Simulation summary

| Crystal | Space group | Functional | Modulus of elasticity in shear [GPa] | Modulus of elasticity in tension [GPa] |
|---|---|---|---|---|
| Sr<sub>2</sub>NbN<sub>3</sub> | #15 | r²SCAN | 41 | 104 |
| ErNiO3 | Pnma | r²SCAN | 93 | 243 |
| Sc<sub>4</sub>AsSe<sub>2</sub> | #63 | r²SCAN | 37 | 96 |
| Ti<sub>8</sub>C<sub>3</sub>N<sub>2</sub> | #12 | r²SCAN | 117 | 288 |
| benitoite-type KMgP<sub>3</sub>O<sub>9</sub> | - | r²SCAN | 40 | 99 |
| Fe<sub>5</sub>Pd<sub>7</sub> | #123 | r²SCAN | 67 | 179 |
| Ag<sub>8</sub>Hg<sub>16</sub>PdIn<sub>7</sub>Se<sub>32</sub> | #1 | r²SCAN+rVV10 | 12 | 32 |
| alpha-VIr | #65 | r²SCAN | 133 | 344 |